Computed values

With B3LYP-D4/C-PCM with 12 explicit outer waters, we obtain for aqueous [Hf(C6H4O2)2(OH)(H2O)2]⁻ (pentagonal bipyramidal, singlet, ligand bound by 4 phenolic O; ligand, in any protonation state: catecholate) a mean Hf–OAr bond length of 2.172 angstrom, a ⟨r(Hf–O$_{OH}$)⟩ of 2.053 angstrom, a mean hafnium–oxygen distance for inner-sphere water ligands of 2.274 angstrom, a number of H-bonds donated by the solute to the outer waters of 5 and a number of H-bonds accepted from outer-shell waters of 8.
With B3LYP-D4/C-PCM with 12 explicit outer waters, we obtain for the neutral complex [Hf(C$_9$H$_6$NO)(OH)$_3$(H$_2$O)] in water (octahedral, singlet, ligand bound by 1 phenolic O and 1 ring N; ligand, in any protonation state: 8-hydroxyquinolinate) a mean Hf–OAr bond length of 2.132 angstrom, an average distance between Hf and the coordinating ring N of the ligand of 2.381 angstrom, a ⟨r(Hf–O$_{OH}$)⟩ of 2.037 angstrom, a mean hafnium–oxygen distance for inner-sphere water ligands of 2.264 angstrom, a number of H-bonds donated by the solute to the outer waters of 5 and a number of H-bonds accepted from outer-shell waters of 6.